DFT results

Calculations on a Si atom (bonded to 4 C at 1.88 to 1.91 Å; 4.2 Å from the defect's centre; 5.3 Å into the 4H-SiC from the interface) at interstitial H (charge +1; 1.9 Å into the 4H-SiC from the interface) in a stack of nitrided 4H-SiC(11-20)/SiO2 stack with r2SCAN ΔSCF on HSE06 geometries (remark: atoms' shifts narrowly missed their lab check; one small model of the interface; the frozen core made Si's shifts 12% too large in test molecules) yield a Si 2p CLS vs. the same atom with the defect absent of 0.40 eV.

With r2SCAN ΔSCF on HSE06 geometries, we obtain for a Si atom (bonded to 3 Si at 2.34 to 2.39 Å and 1 P at 2.35 Å; bonded to the added P; 2.4 Å into the Si from the interface) at P on Si's site with added H (charge +2; 2.7 Å into the Si from the interface) in a stack of SiO2/Si(001) (remark: atoms' shifts narrowly missed their lab check; one small model of the interface; the frozen core made Si's shifts 12% too large in test molecules) a Si 2p binding energy minus its mean over interior atoms of the silicon without the defect of 1.20 eV.